| crystal | theory | remark | result |
|---|---|---|---|
| P6/mmm SrPd5(10-10) on top of R-3m boron suboxide (10-11) | r²SCAN+rVV10 | this method failed a lab check: work of separation | ideal work of separation (W_sep) 2.95 J/m^2 |
| P213 rhodium silicide (100) on top of P63/mmc titanium(10-10) | r²SCAN+rVV10 | - | ideal work of separation (W_sep) 4.04 J/m^2; minimum atom–atom distance between film and substrate 2.44 Å; work function difference (RhSi minus Ti) 0.70 eV |